HSE run on cubic Y2O3 in No. 206, Ge(Y)-N(O) complex, charge +1, spin 1/2, on the Y site with 6 O at a mean 2.28 Å, about C1 symmetry, nucleus: N with 1 Ge at 1.86 Å and 3 Y at 2.54 to 2.64 Å, part of the defect and with the most spin finished: smallest-magnitude principal value of the ¹⁴N hyperfine tensor = -15.3 MHz, ¹⁴N HFC principal value Aii (second largest in magnitude) = -15.7 MHz, largest-magnitude principal component of the nitrogen-14 hyperfine interaction = 98.6 MHz, core polarisation term of the ¹⁴N isotropic HFCC = -39.0 MHz
HSE06 on r²SCAN geometries run on amorphous 5:1:6 indium-gallium-zinc oxide, Zn atom (bonded to 4 O and 1 H; to 5 O without the defect; 1.95 Å from the defect) at an O vacancy with one H 3.3 Å away (charge -1; as H on metal; the missing O was bonded to 2 In and 2 Zn; the metals nearest to the vacant site are In at 1.6 Å, Zn at 1.8 Å, Zn at 2.0 Å, Zn at 2.3 Å and Zn at 3.6 Å) (remark: such values missed their lab check; a learned potential made the glass; it may ionize in a larger cell; metals trap two of the electrons, and in HSE06 such forms are almost never as stable as charge +1) finished: ⁶⁷Zn NMR quadrupolar coupling parameter C_Q = -21.1 MHz
binary-encounter-Bethe (BEB) theory on G0W0 levels//ωB97X-D3(BJ) run on gaseous RuClBr2, name: dibromochlororuthenium (remark: not checked against measurements) finished: total ionisation cross section σ_ion for 70 eV electrons = 17.2 Å², total ionisation cross section σ_ion for 100 eV electrons = 16.4 Å², total ionisation cross section σ_ion for 200 eV electrons = 12.7 Å², total ionisation cross section σ_ion for 500 eV electrons = 7.32 Å², total ionisation cross section σ_ion for 1000 eV electrons = 4.40 Å²
rev-vdW-DF2//r²SCAN+rVV10 run on amorphous AlOF, ligand transfer F* + AlCl2(CH3) → Cl* + AlFCl(CH3), which hands Cl to a top Al atom (originally bonded to 4 F and 2 O), 1.39 nm² cell (remark: not checked against measurements; one site of one small amorphous model; the starting site has a lower form) finished: E_ads before reaction (negative = bound) = -1.39 eV, reaction energy at infinite separation of both reactants and products = 0.06 eV, ΔE_rxn (separated reactants → adsorbed products, before desorption) = -1.06 eV, energy of the desorbed gaseous product relative to its adsorbed state = 1.12 eV
PBEsol on HSE06 geometries run on wurtzite GaN, Fe(Ga)-P(N) complex, charge +1, spin 2, about C3v symmetry, nucleus: N with 1 Fe at 1.91 Å and 3 Ga at 1.96 to 1.98 Å, 1.91 Å from the atom with the most spin, mean of 3 alike (remark: may be spin-contaminated) finished: a_iso(¹⁴N) = 3.26 MHz, nitrogen-14 anisotropic hyperfine parameter (A∥ − a)/2 = 0.79 MHz, ¹⁴N nuclear quadrupole coupling constant = 0.63 MHz, local spin population from Voronoi analysis = 0.172 electrons
r²SCAN+rVV10 run on AlN(0001) with 75% OH and 25% H2O on the top-layer Al sites, surface O atom (bonded to 2 H and Al; donating an H bond to Br, donating an H bond to O; level with the adsorbate-free surface's top heavy atom) beside reacted HBr (split into Br (with no bond to the surface) and H (on O)), surface coverage 1.00 nm⁻² (remark: the slab has an unscreened polarization field; the surface is metastable, as it has a lower form; other products may be lower) finished: minimum O–H bond length = 1.02 Å, d_max(O–H) = 1.04 Å, bond length d(O-Al) = 1.81 Å, donated H-bond length (H···O) = 1.49 Å, donated H-bond length (H···Br) = 2.01 Å
r²SCAN+rVV10 run on rearranged form of fluorinated hexagonal La2O3(0001), with F, after replacing 2.5 O per nm² by 2 F each, in-plane supercell area: 1.20 nm2 (remark: a rebuilt layer, which a real surface needn't reach) finished: no. of broken back bonds (whole cell) = 1
rev-vdW-DF2 run on reaction AlI* → Al* + I* on Al/Cu-terminated η2-CuAl(001) (axes b < c < a) (remark: this method missed its lab check) finished: barrier height from the adsorbed reactant to the transition state = 0.15 eV, Ea,app (from the gas-phase reactant) = -1.96 eV
harmonic transition-state theory on r²SCAN+rVV10//rev-vdW-DF2 run on the reaction NiCl* → Ni* + Cl* on Ni-terminated δ-Ni2Si(100) (axes b < a < c) precovered with 15.3 Si per nm², 1.05 nm² cell (remark: the same calculation in rev-vdW-DF2 missed its lab check on clean surfaces' barriers; a bond is so stretched that an adsorbate may be little more than its pieces; the barrier may be far too high, as the path may not begin at the reactant's lowest pose) finished: log10 k_fwd (s⁻¹) at 200 °C = 5.1, log10 k_fwd (s⁻¹) at 300 °C = 6.4, log10 k_fwd (s⁻¹) at 400 °C = 7.3
r²SCAN molecular dynamics run on initially bare monoclinic HfO2(-111), after adding 10.7 HF per nm², one impact of a neutral 25 eV Ar atom, θi = 0°, aimed at a spot 0.1 Å from the highest-lying Hf atom, trajectory line 1.08 Å from F lying 1.5 Å above the top and 1.79 Å from F lying 0.9 Å above the top, T = 0 K, depth counted down from the host's highest atom, negative above it (remark: one trajectory, not a mean) finished: distance from the projectile to the nearest atom at 44 fs = 2.13 Å, distance from the projectile to the nearest atom at 57.5 fs = 2.90 Å, distance from the projectile to the nearest atom at 71 fs = 3.55 Å, distance from the projectile to the nearest atom at 83.6 fs = 4.10 Å
ωB97M-V/SMD//B3LYP-D4 run on GeH2(OH)-GeH3 as a germanium cluster model, Ge-Ge bond oxidized by H2O2(aq) with NH3(aq), 3 more explicit waters, c(etchant) = 1 mol/L, etchant preassembled, oxidation in one step (remark: this method missed its lab check; ωB97M-V's barriers for Ge and SiGe are far above those from measured etch rates) finished: gas-phase electronic term ΔE‡_gas of the Gibbs energy of activation at 25 °C = 42.9 kJ mol⁻¹, contribution of implicit solvation to the free energy of activation at 25 °C = 7.4 kJ mol⁻¹, vibrational zero-point term in the activation Gibbs energy at T = 25 °C = 7.0 kJ mol⁻¹, thermal contribution to the activation enthalpy (excluding zero-point energy) at 25 °C = -1.3 kJ mol⁻¹, −TΔ‡S (25 °C) = 57.9 kJ mol⁻¹
HISS run on Zn replacing Al near the interface of an amorphous Al2O3 layer on amorphous In3GaZn2O8, a-Al2O3 side, 1.2 Å from interface 2, site with 4 O nearest neighbors (remark: one site in one model; a metastable level in HSE06; the same calculation in HSE06 missed its lab check) finished: thermodynamic transition level ε(0/-1) relative to the valence band maximum of amorphous In3GaZn2O8 = 1.11 eV
rev-vdW-DF2 run on pristine Mo(110), band of the C-H stretch of CH bonded to two C and Mo (the higher in wavenumber of 2 such; 2 modes per cell) at the reacting site after the step aniline → NHPh* + H* (aniline dissociates at a bond to H), slab model with a cell area of 1.1 nm² (remark: not checked against measurements; the product may have lower forms) finished: IR intensity per cell with the field normal to the surface = 0.4 km/mol
G0W0@ωB97X-D3(BJ)//ωB97X-D3(BJ) run on gaseous TiCl3(dmae), name: trichloro(2-dimethylaminoethoxo)titanium (remark: not checked against measurements) finished: binding energy of occupied level 19 counted down from the HOMO, degenerate levels counted once = 22.0 eV, binding energy of occupied level 20 counted down from the HOMO, degenerate levels counted once = 23.8 eV, binding energy of occupied level 21 counted down from the HOMO, degenerate levels counted once = 23.8 eV, binding energy of occupied level 22 counted down from the HOMO, degenerate levels counted once = 24.2 eV, binding energy of occupied level 23 counted down from the HOMO, degenerate levels counted once = 24.4 eV, binding energy of occupied level 24 counted down from the HOMO, degenerate levels counted once = 24.4 eV
r²SCAN run on amorphous 1:2:1 indium-gallium-zinc oxide, O atom (bonded to 1 Ga and 3 Zn; to 1 Ga and 2 Zn without the defect; 2.75 Å from the defect) at interstitial H (charge -1; as H on metal; nearest metals Zn at 1.6 Å, Ga at 1.8 Å, Ga at 2.6 Å, Ga at 3.2 Å and In at 3.2 Å) (remark: such values missed their lab check; a learned potential made the glass; usually not the lowest form at this charge; includes a lasting rearrangement of the glass) finished: NQCC C_Q for ¹⁷O = -3.45 MHz, quadrupolar asymmetry parameter ηQ = 0.68
dielectric-dependent range-separated hybrid r²SCAN run on As substituting for W in free-standing monolayer 2H-WSe2 (remark: such values missed their lab check) finished: (0/+) level relative to the valence band maximum = 0.41 eV, (0/+) level's depth below the conduction band minimum = 2.17 eV, defect level ε(+1/0) with respect to the vacuum level = -5.36 eV, (-/0) level relative to the valence band maximum = 1.38 eV, (-/0) level's depth below the conduction band minimum = 1.19 eV, defect level ε(0/-1) with respect to the vacuum level = -4.38 eV
r²SCAN run on α-Ga2O3 (R-3c) doped with Ce on 3.12% of the Ga sites (1.3×10²¹ cm⁻³), without spin-orbit coupling, periodic arrangement of neutral dopant atoms, undoped bulk r2SCAN cell dimensions (remark: not checked against measurements; dopant states pin the Fermi level, so the carrier count is an estimate) finished: Fermi level relative to the conduction band minimum in the rigid-band model of the undoped host with the same number of electrons = 0.554 eV, rigid-band density of states at the Fermi level of the undoped host at the same electron concentration = 8.8e+20 per eV per cm³
CCSD(T)//ωB97X-D3(BJ) run on gaseous MoO, name: molybdenum monoxide (remark: a ground state's spin is unsure) finished: adiabatic electron affinity (EA_a) = 1.24 eV
r²SCAN+rVV10 run on clean Au(100) surface after uptake of 8.9 F atoms/nm², in-plane supercell area: 1.34 nm2 (remark: a rebuilt layer, which a real surface needn't reach) finished: mean Bader charge before the modification, lifted surface Au bonded to 2 F of the added atoms = -0.04 e, Bader charge after modification (mean), lifted surface Au bonded to 2 added F = 0.72 e, pre-modification mean bond distance of intact back bonds to Au for lifted surface Au coordinated by 2 added F = 2.899 Å, mean length after the modification step of the back bonds to gold that remain intact, at a lifted surface gold atom bonded to 2 of the added fluorine atoms = 2.772 Å
ωB97M-V/SMD//B3LYP-D4 with 12 explicit outer waters and a learned potential's vibrations run on aqueous conversion of [CeF3(H2O)4] (pentagonal bipyramidal, doublet) to [CeF3(H2O)3] (octahedral, doublet), balanced with H2O(l) (remark: not checked against measurements; unsure by about 10 kJ/mol) finished: standard-state Gibbs free energy change (25 °C) = 18.0 kJ mol⁻¹
r²SCAN run on InGaZnO4 (R3m) with Ce on 11.1% of the In sites (1.4×10²¹ cm⁻³), crystal with Ga and Zn in separate layers, periodic array of neutral dopants, at the undoped r2SCAN lattice, no spin-orbit coupling (remark: the same calculation in HSE06 missed its lab check; dopant states pin the Fermi level, so the carrier count is an estimate) finished: εF − εv = 2.623 eV, energy upshift ΔE of the fundamental absorption edge = 0.881 eV, optical effective mass of electrons m*_opt = 0.362 m0, Drude plasma frequency = 1.33 eV
r²SCAN run on rhombohedral AlLaO3, Sr(La)-V(O) complex, charge +1, atom: Sr with 11 O at 2.58 to 2.79 Å and 3 Al at 3.20 to 3.26 Å, part of the defect finished: ground-state q_Bader(Sr) = 1.60 e
r²SCAN run on amorphous 3:1:1 indium-gallium-zinc oxide, In atom (bonded to 5 O and 1 H; to 6 O without the defect; 2.12 Å from the defect) at an O vacancy holding one H (charge +1; as H on metal; the missing O was bonded to 2 In and 2 Zn; nearest metals Zn at 1.9 Å, Zn at 1.9 Å, In at 2.1 Å, In at 2.5 Å and Zn at 3.7 Å) (remark: such values missed their lab check, which had only other elements; a learned potential made the glass) finished: ¹¹⁵In NMR quadrupolar coupling parameter C_Q = -203 MHz, quadrupolar asymmetry parameter ηQ = 0.51
ωB97M-V/SMD//B3LYP-D4 run on Ge–Si oxidation by H2SO5(aq) in SiGe modeled as the GeH3-SiH3 cluster, 3 more explicit waters, c(etchant) = 1 mol/L, etchant preassembled, oxidation in one step (remark: this method missed its lab check; the change with temperature is unreliable; ωB97M-V's barriers for Ge and SiGe are far above those from measured etch rates) finished: effective activation Gibbs energy at 80 °C (maximum rise above the lowest preceding minimum, reactants included) = 140.8 kJ mol⁻¹, lg(k/s⁻¹) per bond from Eyring theory at 80 °C and c(preassociated etchant) = 1 mol/L = -8.0, effective activation Gibbs energy at 130 °C (maximum rise above the lowest preceding minimum, reactants included) = 149.3 kJ mol⁻¹, lg(k/s⁻¹) per bond from Eyring theory at 130 °C and c(preassociated etchant) = 1 mol/L = -6.4